1. ScB3F12 (space group P63/m, no. 176): r2SCAN average QTAIM charge of Sc 2.36 e, average QTAIM charge of B 2.52 e, average QTAIM charge of F -0.83 e
2. LaLiRbBr5 (space group C2/c, no. 15): r2SCAN+rVV10 computed band-gap energy 4.40 eV